Simulation summary

formula & space group & functional & remark & mixing enthalpy with respect to C2 CaZrSi$_2$O$_7$ and C2 CaZrGe$_2$O$_7$ [meV/atom] \\
\hline
CaZrSiGeO$_7$ & P1 & rigid-ion Morse (force field) & doubtful: the cell and its end members may not have kept one structure & -0.001 \\